{"formula": "Bi5ZnSr8", "sg": "I-4", "case": "neutral bismuth interstitial (Bi_i), 28-atom supercell, referenced to the pure elements", "xc": "HSE06", "remark": "doubtful: it includes the strain energy of another functional's geometry", "formation energy E_f [eV]": -2.1}
{"formula": "defect stannite zinc selenogallate", "sg": "I-42m", "xc": "r2SCAN", "lattice constant a [Å]": 5.463, "c-axis lattice parameter [Å]": 11.28}
{"formula": "ordered NbAs0.375P0.625", "sg": "Cmm2", "case": "neutral niobium monovacancy (V_Nb) (site 3 of 5), calculated in a cell of 32 atoms", "xc": "r2SCAN+SOC", "D(E) averaged from about 0.4 eV below to about 0.4 eV above EF [states/eV per atom]": 0.402}
{"formula": "RhLaSi2(001)", "sg": "Cmcm", "case": "film 8.4 angstroms in thickness", "xc": "PBEsol", "γ_surf [J/m²]": 1.4}
{"formula": "Ta2Mo13", "sg": "P-1", "case": "neutral Mo vacancy (site 4 of 7), 30-atom cell", "xc": "r2SCAN", "average displacement of first-nearest-neighbor atoms away from the defect site [Å]": -0.008, "maximum change in position of a host atom [Å]": 0.038}
{"formula": "MgCd3Hg2Te6", "sg": "P3m1", "case": "neutral Te-on-Cd antisite (site 3 of 3), 36-atom cell", "xc": "r2SCAN", "average displacement of first-nearest-neighbor atoms away from the defect site [Å]": 0.179, "maximum change in position of a host atom [Å]": 0.335}
{"formula": "MnGa2Se4", "sg": "I-4", "case": "Ag substituting for Mn, 1 in 5", "xc": "r2SCAN", "lattice constant a [Å]": 5.724, "c-axis lattice parameter [Å]": 10.77, "average distance from the impurity site to the 4 nearest atoms [Å]": 2.614, "per-atom volume change ΔV/V0 [%]": 0.117}
{"formula": "IrLaAs2(11-20)", "sg": "R-3m", "case": "film 8.1 angstroms in thickness", "xc": "r2SCAN", "computed band gap [eV]": 0.0}
{"formula": "In2CuAu9", "sg": "P4/mmm", "case": "neutral indium monovacancy (V_In), calculated in a cell of 24 atoms", "xc": "r2SCAN+SOC", "D(E) averaged from about 0.4 eV below to about 0.4 eV above EF [states/eV per atom]": 0.307}
{"formula": "Ni8Ru", "sg": "I4/mmm", "case": "neutral nickel monovacancy (V_Ni) (next to 10 Ni and 2 Ru), calculated in a cell of 27 atoms", "xc": "r2SCAN", "D(E) averaged from about 0.4 eV below to about 0.4 eV above EF [states/eV per atom]": 0.966, "spin polarisation of the electronic states near the Fermi level [%]": -55.94, "net magnetic moment of the simulation cell (spin only) [μB]": 22.03, "max. atomic spin moment ms [μB]": 1.693}
{"formula": "Sr3MgCd3La", "sg": "I4/mmm", "xc": "PET-MAD-S 1.6 (machine-learned potential)", "Voigt–Reuss–Hill shear modulus [GPa]": 18.01, "Hill Young's modulus EH [GPa]": 44.85, "frequency of the highest optical mode at Γ in the computed cell [cm-1]": 182.8, "mixing energy relative to Sr3Mg4La and Sr3Cd4La in the P4/mmm structure [meV/atom]": -1.526, "Poisson's ratio (Voigt–Reuss–Hill average)": 0.245, "polycrystalline longitudinal sound velocity [km s⁻¹]": 3.308}
{"formula": "Zn4BeS3Te2(11-20)", "sg": "R3m", "case": "film 3.9 angstroms in thickness", "xc": "r2SCAN", "electron affinity (EA) [eV]": 2.7}
{"formula": "AlRu3Ta2", "sg": "P4/mmm", "xc": "MACE-MPA-0 (machine-learned potential)", "volume per atom [Å³ per atom]": 15}
{"formula": "antifluorite dimagnesium germanide", "sg": "Fm-3m", "case": "bromine-for-germanium substitution (Br_Ge), 1-in-16 replacement", "xc": "optB88-vdW", "remark": "doubtful: it includes the strain energy of another functional's geometry", "energy of substitution [eV]": 1.0}
{"formula": "Ba3CaSe4", "sg": "P4/mmm", "case": "neutral Ba vacancy (site 1 of 2), 32-atom cell", "xc": "PBEsol", "remark": "doubtful: the moment doesn't fit the electron count, so bands are partly filled on this k-mesh", "net magnetic moment of the simulation cell (spin only) [μB]": 1.188, "max. atomic spin moment ms [μB]": 0.081}
{"formula": "Mo2WNb3(001)", "sg": "Imma", "case": "film 13.6 angstroms in thickness", "xc": "SG4", "D(E) averaged from about 0.2 eV below to about 0.2 eV above EF [states/eV per atom]": 0.868}
{"formula": "TlNa2PS4(100)", "sg": "I-42m", "case": "film 3.5 angstroms in thickness", "xc": "HISS+SOC", "computed band gap [eV]": 2.9}
{"formula": "InTi4CuSe8", "sg": "I-4m2", "case": "neutral indium on the titanium site (In_Ti), 28-atom supercell, referenced to the pure elements", "xc": "PBEsol", "formation energy E_f [eV]": 1.9}
{"formula": "AlPt5(110)", "sg": "P4/mmm", "case": "film 7.9 angstroms in thickness", "xc": "LDA", "remark": "doubtful", "D(E) averaged from about 0.2 eV below to about 0.2 eV above EF [states/eV per atom]": 1.031}
{"formula": "CsKPdH6", "sg": "F-43m", "xc": "DD-PBE0", "computed band gap [eV]": 6.1}
{"formula": "IrRh2Co4", "sg": "C2/m", "case": "Ag substituting for Rh, 1 in 10", "xc": "r2SCAN", "D(E) averaged from about 0.4 eV below to about 0.4 eV above EF [states/eV per atom]": 0.971, "spin polarisation of the electronic states near the Fermi level [%]": -52.95, "net magnetic moment of the simulation cell (spin only) [μB]": 48.89, "max. atomic spin moment ms [μB]": 2.059}
{"formula": "TiV2Sn", "sg": "P42/mmc", "xc": "HISS", "remark": "doubtful: the cells may differ in a second way, such as a distortion that only some of them made, so their differences needn't come from the stated change", "D(E) averaged from about 0.4 eV below to about 0.4 eV above EF [states/eV per atom]": 0.752}
{"formula": "Mg4IrPtSi2", "sg": "P-6m2", "case": "neutral Si vacancy (next to 3 Pt), 32-atom cell", "xc": "PBEsol", "D(E) averaged from about 0.4 eV below to about 0.4 eV above EF [states/eV per atom]": 0.277}
{"formula": "Hf3Fe8Sn", "sg": "Cm", "case": "Mn substituting for Fe (site 2 of 4), 1 in 24", "xc": "r2SCAN", "remark": "doubtful: it includes the strain energy of another functional's geometry", "energy of substitution [eV]": 0.3}
{"formula": "LiH3N3C3O3Cl", "sg": "R3m", "case": "selenium-for-chlorine substitution (Se_Cl), 1-in-4 replacement", "xc": "HSE06", "lattice constant a [Å]": 7.756, "c-axis lattice parameter [Å]": 10.29, "average distance from the impurity site to the 3 nearest atoms [Å]": 2.163, "per-atom volume change ΔV/V0 [%]": 3.605}
{"formula": "PoBiBr", "sg": "P3m1", "case": "sheet, 2 layers", "xc": "r2SCAN+D3(BJ)", "remark": "doubtful", "electron affinity (EA) [eV]": 3.7}
{"formula": "HfSTe", "sg": "P2/m", "xc": "PET-MAD-S 1.6+D3(BJ) (machine-learned potential)", "volume per atom [Å³ per atom]": 26}
{"formula": "Al3Ga3N5P", "sg": "Pm", "case": "neutral nitrogen monovacancy (V_N) (site 1 of 5), 24-atom supercell, referenced to the pure elements", "xc": "r2SCAN", "formation energy E_f [eV]": 4.6}
{"formula": "NaZnAsO4", "sg": "I-4", "case": "(100) surface, 12.8 Å film", "xc": "HSE06", "valence band maximum below the vacuum level [eV]": 8.1}
{"formula": "Cd2Ba(110)", "sg": "Imma", "case": "film 4.4 angstroms in thickness", "xc": "HSE12", "remark": "doubtful", "computed band gap [eV]": 0.2}
{"formula": "Y8C4Bi(110)", "sg": "C2/m", "case": "film 10.4 angstroms in thickness", "xc": "HSE06", "D(E) averaged from about 0.2 eV below to about 0.2 eV above EF [states/eV per atom]": 0.527}
{"formula": "WSe2", "case": "Sc substituting for W in a sheet, 14.3% Sc", "xc": "PBEsol", "remark": "doubtful: the moment doesn't fit the electron count, so bands are partly filled on this k-mesh", "net magnetic moment of the simulation cell (spin only) [μB]": 0.555, "max. atomic spin moment ms [μB]": 0.052}